Al5InZn4S12 [P1] by HSE06 -> net spin moment 0.00 μB/atom
GaOs3Sc2 [P63/mmc] by r2SCAN (remark: the magnetic order is undecided) -> net spin moment 0.13 μB/atom
Ag12Pd3Mg2Ba2 [R-3m] by r2SCAN-L -> net spin moment 0.00 μB/atom
Zn2SnO4 (zinc orthostannate) [R-3] by HSE06 -> net spin moment 0.00 μB/atom
K3GdB2O6 [Pnma] by r2SCAN (remark: the magnetic order is undecided) -> net spin moment 0.00 μB/atom
VIrO4 [I41md] by HSE06 -> net spin moment 0.33 μB/atom
CsAlSnO4 [P21] by r2SCAN -> net spin moment 0.00 μB/atom
HgMoTa2 [P4/nmm] by PBEsol -> net spin moment 0.00 μB/atom
Bi2YO4Cl [P4/mmm] by r2SCAN+U -> net spin moment 0.00 μB/atom
Cu2Ni13V3 [Cmmm] by r2SCAN (remark: the magnetic order is undecided) -> net spin moment 0.10 μB/atom
bilayer ruthenate Ca3Ru2O7 by r2SCAN (remark: the magnetic order is undecided) -> net spin moment 0.33 μB/atom
BaUPt2 [Pmmn] by r2SCAN -> net spin moment 0.00 μB/atom
Zr4RbCl5 [P2/c] by r2SCAN+rVV10 -> net spin moment 0.00 μB/atom
LuTe2 [C2/m] by r2SCAN -> net spin moment 0.00 μB/atom
HfO2 (hafnia) [Pbcn] by HSE06 -> net spin moment 0.00 μB/atom
ZnCuRbS2 [I-4m2] by r2SCAN+rVV10 -> net spin moment 0.00 μB/atom